DFT results

| crystal | symmetry | case | method | κ_L along a in a single 100 nm grain [W m-1 K-1] | b-axis lattice thermal conductivity of a single 100 nm grain [W m-1 K-1] | c-axis κ_ph within one 100 nm crystallite [W m-1 K-1] |
|---|---|---|---|---|---|---|
| Ca₅S₄Se | C2/m, #12 | at 300 K | r²SCAN | 5.9 | 7.7 | 5.6 |
| Zn4MnOS4 | Cm | at 300 K | r²SCAN | 5.1 | 5.7 | 4.8 |
| MnO₆Sr₂Ti | P4/mmm, #123 | at 300 K | r²SCAN+U | 5.8 | 5.8 | 7.6 |
| Cr₃S₅Tl | C2/m, #12 | at 600 K | r²SCAN | 0.62 | 2.9 | 0.96 |
| S₃SnSr | Cmcm, #63 | at 600 K | r²SCAN | 2.1 | 0.98 | 1.6 |
| Cu2WTe4 | P-42m | at 600 K | r²SCAN+rVV10 | 1.5 | 1.5 | 0.34 |
| gadolinite (Be₂FeO₁₀Si₂Y₂) | - | at 300 K | r²SCAN+U | 4.3 | 4.0 | 4.6 |
| AlGaMgSe₂Te₂ | P1, #1 | at 600 K | r²SCAN+rVV10 | 1.6 | 1.6 | 2.1 |